[PBE] Ru2GeSi (space group P21, No. 4): formation enthalpy = -0.4 eV/atom
[MACE-MPA-0 (machine-learned potential)] TaAlMgSrO6 (space group F-43m, No. 216): formation enthalpy = -2.9 eV/atom
[PBE] Sn4Mn3MgNi8 (space group Pm-3m, No. 221): formation enthalpy = -0.2 eV/atom
[MACE-MPA-0 (machine-learned potential)] ZrSnSe4 (space group P2/m) (remark: doubtful: it includes the strain energy of another functional's geometry): formation enthalpy = -0.8 eV/atom
[LDA] GaInSe2 (space group R3m, No. 160) (remark: doubtful: it includes the strain energy of another functional's geometry): formation enthalpy = -0.5 eV/atom
[vdW-DF-C09] ScNbS2Se2 (space group C2/m) (remark: doubtful: it includes the strain energy of another functional's geometry): formation enthalpy = -1.4 eV/atom
[PBE] MnCoFe4O8 (space group F-43m) (remark: doubtful: it includes the strain energy of another functional's geometry): formation enthalpy = -1.3 eV/atom
[PBE] SnSrO3 (space group Imma, No. 74): formation enthalpy = -2.1 eV/atom